Formula  Symmetry  System  Functional  Remark  Result
Ba2H3Br  P-3m1  Ba 3d core level, reference: barium, in space group 229  r2SCAN meta-GGA  -  VBM-referenced binding energy (BE) 780.04 eV; BE shift -0.46 eV; initial-state contribution to the binding energy shift -2.07 eV; BE shift due to core-hole screening 1.60 eV
SnV3O9  Cc  -  r2SCAN+U and HSE06  signs depend on the cell's orientation  d31 coefficient -0.5 pC/N; d32 coefficient -0.8 pC/N; d33 coefficient 1.0 pC/N; d35 coefficient 0.1 pC/N
hexagonal Zr5Al3N  P63/mcm, no. 193  -  r2SCAN meta-GGA  -  root-mean-square displacement of Zr along one axis at 298 K 0.083 Å; root-mean-square displacement of Al along one axis at 298 K 0.105 Å; root-mean-square displacement of N along one axis at 298 K 0.074 Å
Cu2SiS3  Cmc21  -  r2SCAN with spin–orbit coupling  -  σ/τ at zero doping and T = 900 K 0.00088 ×10¹⁸ per Ω m s
monoclinic FeAs3O9  Cc, no. 9  for T = 600 K  r2SCAN+U  -  third- to second-order force ratio F_3/F_2 in percent at classical thermal displacements 22; percentage of the inverse lifetime of heat-carrying phonons due to four-phonon collisions 40; percent of lattice heat conduction due to interband phonon tunneling 52
cubic Zn2TiO4  Fd-3m, no. 227  mobile holes (h⁺)  HSE06 with spin–orbit coupling  -  Seebeck coefficient S at T = 600 K and doping concentration 1e+18 cm⁻³ 759 μV K⁻¹; Seebeck coefficient S at T = 600 K and doping concentration 1e+19 cm⁻³ 561 μV K⁻¹; Seebeck coefficient S at T = 600 K and doping concentration 1e+20 cm⁻³ 365 μV K⁻¹; Seebeck coefficient S at T = 600 K and doping concentration 1e+21 cm⁻³ 191 μV K⁻¹
GdP5  P21/m  at 300 K  r2SCAN meta-GGA  -  50% thermal conductivity accumulation frequency at 100 nm grain size 70 cm^-1; 90% thermal conductivity accumulation frequency at 100 nm grain size 170 cm^-1
monoclinic CuGe2P3  Cc, no. 9  mobile holes (h⁺)  HSE06 with spin–orbit coupling  -  Seebeck coefficient S at T = 600 K and doping concentration 1e+18 cm⁻³ 526 μV K⁻¹; Seebeck coefficient S at T = 600 K and doping concentration 1e+19 cm⁻³ 336 μV K⁻¹; Seebeck coefficient S at T = 600 K and doping concentration 1e+20 cm⁻³ 167 μV K⁻¹; Seebeck coefficient S at T = 600 K and doping concentration 1e+21 cm⁻³ 60 μV K⁻¹